| Crystal | System | Theory | Remark | C_Q(¹¹⁵In) [MHz] | Electric-field-gradient (EFG) asymmetry η |
|---|---|---|---|---|---|
| amorphous InGaZnO4 | In atom (bonded to 5 O; 3.91 Å from the defect) at an O vacancy (charge 0; the missing O was bonded to 1 In, 2 Ga and 1 Zn; nearest metals Ga at 1.5 Å, Ga at 1.7 Å, Zn at 2.2 Å, In at 2.4 Å and Ga at 3.5 Å) | DFT-r2SCAN | such values missed their lab check, which had only other elements; a learned potential made the glass | 93 | 0.71 |